{"formula": "bare Ag(111)", "case": "surface Ag atom (bonded to 9 Ag, and to Cl of the adsorbate; level with the adsorbate-free surface's top heavy atom; one of 3 alike) beside the adsorbed product of the step MoO2Cl2 → MoO2Cl* + Cl*, coverage 0.87 per nm²", "xc": "r²SCAN+rVV10", "remark": "the product may have lower forms", "shortest Ag–Ag bond [angstrom]": 2.84, "longest Ag–Ag bond length [angstrom]": 3.02, "r(Ag_surf–Cl_ads) [angstrom]": 2.64}